a chlorine adatom on copper (111) was studied in r²SCAN+rVV10, where its nearest Cu neighbor distance at the minimum-energy binding site equals 2.36 Å, its vertical distance above the outermost atom of the clean surface, at the minimum-energy site equals 1.88 Å, its Bader charge in the most favourable adsorption site equals -0.55 e, its absolute Hirshfeld spin moment of the adatom at its most stable site equals 0.00 μB and its energy cost of moving from the fcc to the hcp hollow equals 0.002 eV.
a lone molybdenum adatom on a pseudomorphic Cu monolayer film on Ru(0001) was studied in r²SCAN+rVV10 (remark: the added element's arrangement is assumed), where its distance to the closest Cu atom at the transition state for the easiest surface hop equals 2.41 Å, its adatom height at the transition state of the easiest hop, relative to the clean surface's outermost atom equals 1.26 Å, its atoms-in-molecules (AIM) charge at the saddle point of the minimum-barrier hop equals 0.44 e and its abs(m<sub>s</sub>) of the adatom from Hirshfeld partitioning, saddle point of the lowest-barrier hop equals 3.29 μB.
a single cobalt adatom on two pseudomorphic layers of Cu on Co(0001) was studied in RPBE (remark: the added element's arrangement is assumed), where its distance to the closest Cu atom at the transition state for the easiest surface hop equals 2.37 Å, its adatom height at the transition state of the easiest hop, relative to the clean surface's outermost atom equals 1.86 Å, its atoms-in-molecules (AIM) charge at the saddle point of the minimum-barrier hop equals 0.18 e and its abs(m<sub>s</sub>) of the adatom from Hirshfeld partitioning, saddle point of the lowest-barrier hop equals 2.07 μB.